TaNbCo4 (P-6m2); PET-OMat-S (machine-learned potential); bulk modulus: 208 GPa
FePtPd (P3m1, trigonal); PET-OMat-S (machine-learned potential) (remark: not the ground state); bulk modulus: 166 GPa
InLiS (C2/m), at 4 GPa; r2SCAN meta-GGA; volume: 22 Å³ per atom
ordered HgS<sub>0.8</sub>Se<sub>0.2</sub> (I-4m2, tetragonal); PET-OMat-S (machine-learned potential); energy of formation: -0.1 eV per atom
Mo4S6SeTe (Pm), at 2 GPa; GFN1-xTB (tight binding) (remark: doubtful: it relaxed to a cell whose proportions differ from the given one's by over 8%); hole mass (harmonic mean over directions): 1.070 m_e
InGaAl₂O₆ (No. 8), uniaxially strained by +0.5% along [100]; DFT (PBE); lattice constant a: 11.51 Å; lattice constant b: 3.152 Å; lattice constant c: 6.808 Å; density: 4.787 g/cm³; mean distance to the nearest neighbour: 1.850 Å; shortest distance from O to its first shell of neighbours: 1.748 Å
Hg<sub>2</sub>MgTe<sub>3</sub> (P3m1, trigonal); DFT (PBEsol) (remark: without LO-TO splitting); top optical phonon: 247 cm⁻¹
Sc3In2AlN6 (P3m1); PET-MAD-S 1.6 (machine-learned potential); volume: 14 Å³ per atom
Mg<sub>2</sub>OsH<sub>6</sub> (Fm-3m, cubic), (111)-plane biaxial strain: +3%; DFT (PBEsol); lowest optical phonon at the zone centre (negative if imaginary): 139.2 cm⁻¹; mean electronic relative permittivity: 5.173; long-wavelength refractive index (mean over directions): 2.275; birefringence (extraordinary less ordinary index): -0.015
LaRuSi (P4/nmm, tetragonal), (001)-plane biaxial strain: -4.5%; DFT (PBEsol); strain normal to the (001) plane: 5.058 %
SeS2 (C2), at 2 GPa; PBE+D3(BJ); longest distance from Se to its first shell of neighbours: 2.436 Å; change in volume: -10.23 %
Sc<sub>2</sub>AlGaO<sub>6</sub> (Cm, monoclinic); DFT (PBEsol); mean electron mass: 0.57 electron masses